With HSE06+D3, we obtain for MnZn3O4 (P3m1) a maximum on-site magnetic moment of 3.94 μB, a saturation magnetic polarisation J_s of 0.00 T and an energy by which FM order is favored over the best competing order of -152 meV per magnetic atom.

Calculations on MnTiB (Pnma) with r2SCAN meta-GGA yield a maximum on-site magnetic moment of 2.06 μB, a saturation magnetic polarisation J_s of 0.00 T, a magnitude of the spin polarization at the Fermi level of 0.0 % and an energy by which FM order is favored over the best competing order of -25.2 meV per magnetic atom.

With r2SCAN meta-GGA, we obtain for FeNi3N (Pm-3m) a maximum on-site magnetic moment of 3.36 μB, a saturation magnetic polarisation J_s of 0.97 T, a magnitude of the spin polarization at the Fermi level of 68 % and an energy by which FM order is favored over the best competing order of 6 meV per magnetic atom. As measured, (Fe0.25Ni0.75)4N (alloy, γ' perovskite-type, Pm-3m) has a saturation moment per atom of 0.678 μB (powder, 80 K, vibrating sample magnetometer).

With r2SCAN meta-GGA, we obtain for InRu2Gd2 (Immm) a maximum on-site magnetic moment of 7.12 μB, a saturation magnetic polarisation J_s of 1.52 T and a magnitude of the spin polarization at the Fermi level of 16 %.